Q: What does GGA-PBE give for TiNbCN (I4_1md)?
A: The average DOS within approximately ±0.2 eV of the Fermi level is 0.355 states/eV per atom.